Simulation summary

Formula  Space group  System  Method  Remark  Result
6R-tantalum(IV) sulfide  No. 160  As at the Ta position (As_{Ta}) (site 2 of 2), 1 in 8  SevenNet-l3i5 (machine-learned potential)  doubtful: it includes the strain energy of another functional's geometry  ΔE_sub 4.34 eV
WCoGe  No. 62  -  GGA-PBEsol  -  volume per atom 13.1 A^3/atom
WReS4  No. 2  two-dimensional structure, 1 layer  TM  -  EA 5.63 eV
GaSb (gallium(III) antimonide)  No. 166  (0001) facet, 14.2 Å film  HSE12s  -  D(E) averaged from about 0.2 eV below to about 0.2 eV above E_F 0.523 states/eV per atom
Sr2Ir2GaSi  P4mm  neutral Ir vacancy, 24-atom cell, from the pure elements  r²SCAN  -  E_f 1.91 eV
Mg2Ag2In  No. 127  -  PET-OMat-S (machine-learned potential)  -  min. optical phonon freq. at Γ (imag. as negative) 43.16 cm⁻¹
Ti6InBi  No. 38  neutral In-on-Ti antisite (In_{Ti}) (site 4 of 4), 32-atom cell, from the pure elements  HSE  doubtful: it includes the strain energy of another functional's geometry  E_f 0.20 eV
Hf2Nb2Se3STe4  P1  -  HSE06+D3(BJ)  -  calculated electronic band gap 0.00 eV
Pt9AuCu2  No. 123  neutral Pt-site vacancy (V_{Pt}) (site 4 of 4), 48-atom cell, from the pure elements  r²SCAN  -  E_f 1.13 eV
Mn2IrNi3Ga2  No. 115  -  r²SCAN  -  D(E) averaged from about 0.4 eV below to about 0.4 eV above E_F 0.367 states/eV per atom; spin polarisation near the Fermi level -6.31 %; largest local spin magnetic moment μ_spin 3.709 Bohr magnetons
Ba2CuAgNi2F12  C2  -  GGA-PBEsol  -  Ag–neighbour distance averaged over the 6 closest atoms 2.289 Å; Cu–neighbour distance averaged over the 6 closest atoms 2.045 Å
Cs2PoAt6(111) surface  No. 225  20.7 Å film  GGA-PBEsol  doubtful: the cell isn't fully relaxed  ionization potential (IP) 5.29 eV
Ti4MoC4  No. 87  -  MACE-MPA-0 (machine-learned potential)  without LO-TO splitting  highest Γ-point phonon frequency 688 cm⁻¹
Ge4SeTe3  Pm  Br substituting for Se, 1 in 4  r²SCAN  -  cell length a 4.374 Å; b 8.292 Å; lattice constant c 6.019 Å; average bond length at the dopant site (3 nearest neighbors) 2.990 Å; ΔV_atom/V_atom 0.759 %
Y6Al2O(111) surface  No. 225  10.9 Å film  HSE  -  work function Φ 3.56 eV
MoSi7C8  P3m1  B substituting for C (site 2 of 8), 12.5% B  DFT-LDA  -  D(E) averaged from about 0.4 eV below to about 0.4 eV above E_F 0.161 states/eV per atom